We ran DFT-PBEsol on ordered In₀.₈Al₀.₂As₀.₁P₀.₁Sb₀.₈ (C222, #21) and found that its mean atomic volume is 32 Å^3/atom.